Computed values

At the scalar-relativistic r2SCAN level, a single gas-phase pair of neutral Cl and I atoms (for the lowest-energy unrestricted determinant found) shows a net number of unpaired spins at a separation of 1.3 Å of 0.00, a net number of unpaired spins at a separation of 1.4 Å of 0.00, a net number of unpaired spins at a separation of 1.5 Å of 0.00, a net number of unpaired spins at a separation of 1.6 Å of 0.00, a net number of unpaired spins at a separation of 1.8 Å of 0.00 and a net number of unpaired spins at a separation of 2 Å of 0.00.

According to scalar-relativistic r2SCAN, a single gas-phase pair of neutral Ni and Sb atoms (for the lowest-energy unrestricted determinant found) has a net number of unpaired spins at a separation of 1.3 Å of 3, a net number of unpaired spins at a separation of 1.4 Å of 3, a net number of unpaired spins at a separation of 1.5 Å of 1, a net number of unpaired spins at a separation of 1.6 Å of 1, a net number of unpaired spins at a separation of 1.8 Å of 1 and a net number of unpaired spins at a separation of 2 Å of 1.